Computed values

compound  space group  theory  specific heat capacity at constant volume c_V (T = 298 K) [J/(g K)]
monoclinic Ba2Co2ClF7  P21/m, monoclinic  r2SCAN+U  0.479